Calculated properties

DFT (r2SCAN) predicts that scandium diffusing by the vacancy mechanism in CTa (Fm-3m) (substitutional on the Ta site, paired with V_Ta) has a net atomic charge of Sc from Bader analysis, lowest-energy state of 1.70 e, a magnetic moment of the scandium atom in the minimum-energy configuration of 0 μ_B, a relaxation volume in the lowest-energy state of -0.9 Å3 and a closest Sc-C contact in the lowest-energy structure of 2.26 Å.